Calculated properties

When CsAgLi₂Sn₂S₄ [No. 8] (with the lattice vectors of CsKLi₂Sn₂S₄) is calculated with DFT-PBEsol, the average distance from each atom to its closest neighbor is 2.536 angstrom and the mean bond length between the Ag site and its 14 nearest neighbours is 3.373 angstrom.

We ran DFT-r2SCAN on Pb2Zn5S5Te2 [R3m] (on the lattice of Cd2Zn5S5Te2) and found that its average distance from each atom to its closest neighbor is 2.405 angstrom and its mean bond length between the Pb site and its 4 nearest neighbours is 2.732 angstrom.

When CuCd2GaSe4 [I-4] (-3.6% biaxial strain in the (110) plane, other dimensions held) is calculated with DFT-HSE06, the average distance from each atom to its closest neighbor is 2.432 angstrom, the shortest Ga–neighbor distance in the first coordination shell is 2.378 angstrom and the longest center-to-vertex distance in the Ga coordination polyhedron is 2.388 angstrom.

We ran DFT-PBEsol on NbP [Pnma] (on the lattice of WP) and found that its average distance from each atom to its closest neighbor is 2.426 angstrom and its mean bond length between the Nb site and its 6 nearest neighbours is 2.489 angstrom.

When Li2InGaSe4 [I-4] (+3% uniaxial strain along [001], other dimensions held) is calculated with DFT-r2SCAN, the average distance from each atom to its closest neighbor is 2.492 angstrom, the shortest Li–neighbor distance in the first coordination shell is 2.571 angstrom and the longest center-to-vertex distance in the Li coordination polyhedron is 2.599 angstrom.

We ran r2SCAN+D3(BJ) on ZnN₆ [No. 14] (+2% biaxial strain in (001), no Poisson relaxation) and found that its average distance from each atom to its closest neighbor is 1.281 angstrom, its shortest Zn–neighbor distance in the first coordination shell is 1.993 angstrom and its longest center-to-vertex distance in the Zn coordination polyhedron is 2.037 angstrom.

When Ag3AuSn2 [P-3m1] (on the lattice of Pd3AuSn2) is calculated with DFT-r2SCAN, the average distance from each atom to its closest neighbor is 2.787 angstrom and the Ag-site bond distance averaged over the first neighbor shell is 2.965 angstrom.

When CaBi₂O₆ [No. 162] (+1% biaxial strain in (0001), no Poisson relaxation) is calculated with DFT-HSE06, the average distance from each atom to its closest neighbor is 2.142 angstrom, the shortest Ca–neighbor distance in the first coordination shell is 2.452 angstrom and the longest center-to-vertex distance in the Ca coordination polyhedron is 2.452 angstrom.

We ran DFT-r2SCAN on YAuGa [No. 186] (with the lattice vectors of YAuSi) and found that its average distance from each atom to its closest neighbor is 2.669 angstrom and its mean bond length between the Ga site and its 3 nearest neighbours is 2.498 angstrom.

When Ca2HgO3 [R-3m] is calculated with DFT-HSE06, the average distance from each atom to its closest neighbor is 2.177 angstrom, the a-axis length is 3.513 angstrom, the c is 27.15 angstrom and the mean bond length between the Ca site and its 6 nearest neighbours is 2.397 angstrom.

When delafossite PtCoO₂ (shear strain of +4.5% between the [11̄00] and [112̄0] directions) is calculated with DFT-r2SCAN, the average distance from each atom to its closest neighbor is 1.912 angstrom, the shortest O–neighbor distance in the first coordination shell is 1.882 angstrom and the longest center-to-vertex distance in the O coordination polyhedron is 1.999 angstrom.

We ran DFT-r2SCAN on beta-Ga₂Se₃ (+1.6% biaxial strain in (001), no Poisson relaxation) and found that its average distance from each atom to its closest neighbor is 2.391 angstrom, its shortest Ga–neighbor distance in the first coordination shell is 2.344 angstrom and its longest center-to-vertex distance in the Ga coordination polyhedron is 2.486 angstrom.